First-principles data

phosphorus atom replacing ruthenium at the Σ3 [1-10](111) symmetric tilt grain boundary in RuAl of CsCl type, one solute atom per 0.62 nm² by r2SCAN meta-GGA (remark: not checked against measurements) -> segregation energy from a substitutional site in bulk RuAl (negative if bound) (most stable site) -1.79 eV
Si dangling bond (backed by three C) with added SH near the interface of SiO2 on the polar faces of 4H-SiC, 0.8 Å into the 4H-SiC from interface 1, the Si face, (0001), of 4H-SiC against SiO2 by HSE06 hybrid DFT (remark: one site in one model; the passivant also bonds to other atoms) -> net spin moment (charge state 0) 0.00 μB
amorphous InGaZnO4 (cooled at 270 K/ps), O atom (bonded to 3 In and 1 Zn; 3.43 Å from the defect) at an O vacancy holding one H (charge +1; as H on metal; the missing O was bonded to 1 In and 3 Zn; nearest metals Zn at 1.9 Å, Zn at 2.3 Å, In at 2.6 Å, Zn at 2.9 Å and Ga at 3.2 Å) by r2SCAN meta-GGA (remark: not checked against measurements; a learned potential made the glass; includes a lasting rearrangement of the glass; without the cell's charged background, about 0.2 eV higher per unit of positive charge; with the core hole its sign may differ) -> initial-state O 1s binding-energy shift (relative to its element's mean in the defect-free film) 0.24 eV, initial-state O 1s binding-energy shift (relative to the same atom without the defect) 0.18 eV
SiMe3(OMe) adsorbed on fluorinated α-Al2O3(0001), with 15.3 bridging F per nm², coverage 0.73 per nm², intact by RPA@PBEsol//r²SCAN+rVV10 (remark: not checked against measurements) -> adsorption energy (negative if bound) -0.26 eV
dissociative ionization of gaseous Lu(OH)2 by electron impact to give Lu(OH) + OH⁺ + 2 e⁻ by PBE0-D3(BJ)//ωB97X-D3(BJ) (remark: not checked against measurements) -> thermochemical threshold energy at 0 K 17.45 eV
interstitial Al in organosilicate glass (SiCOH) with CH2 making up a quarter of the inter-silicon bridges, Fermi level at mid-gap by HSE06 on r²SCAN geometries (remark: not checked against measurements; the glass is a bond-switching model) -> most stable charge state 1 e
O⁻ formation from gaseous PtOBr by electron-induced ion-pair dissociation, leaving PtBr⁺ by r²SCAN-D4//ωB97X-D3(BJ) (remark: not checked against measurements; a ground state's spin is unsure) -> thermochemical threshold energy at 0 K 12.30 eV
Si(100)-(2×1) with every dimer capped by one OH and one H, the OH groups aligned on one side of the row, C atom (in C4H8O; bonded to H, O and C, and to Si of the surface) of reacted butanal (inserted into a surface Si-Si bond), coverage 0.85 per nm² by r²SCAN+rVV10 (remark: other products may be lower) -> bond length C-H 1.10 Å, bond length C-O 1.43 Å, bond length C-C 1.52 Å, bond length C-Si (to the surface) 1.92 Å, height above the adsorbate-free surface's top heavy atom -0.1 Å
lone Rh adatom on an Mg-doped Rh(111) surface (1/4 of top-layer sites substituted) by r²SCAN+rVV10 (remark: this method missed its lab check on metal adatoms; the slab's magnetism may be an artefact; the added element's arrangement is assumed) -> adsorption energy from the free atom (negative if bound) -4.611 eV
loss of F⁻ from SF3Br on gas-phase electron attachment to leave neutral SF2Br by ωB97M-V//ωB97X-D3(BJ) (remark: not checked against measurements) -> thermochemical threshold energy at 0 K 0.42 eV
gas-phase reaction Zr(NMe2)3(O2CH) → Zr(NMe2)3 + O2CH by a collision-limit estimate on ωB97M(2)//PBE0-D3(BJ) (remark: not checked against measurements; the functionals disagree widely) -> log10 of an upper bound on the high-pressure rate constant in s⁻¹ (200 °C) -42.2, log10 of an upper bound on the high-pressure rate constant in s⁻¹ (300 °C) -31.5, log10 of an upper bound on the high-pressure rate constant in s⁻¹ (400 °C) -24.0
amorphous HfO2 with 6.7 OH groups/nm², surface Hf atom (bonded to 6 O, and to O of the adsorbate; 3.2 Å below the adsorbate-free surface's top heavy atom) beside intact adsorbed tBuCOOH, coverage 0.84 per nm² by r²SCAN+rVV10 (remark: one small patch, and a learned potential made the glass; at best metastable, as a reacted form is lower) -> shortest bond length Hf-O 2.02 Å, longest bond length Hf-O 2.25 Å, bond length Hf-O (to the adsorbate) 2.28 Å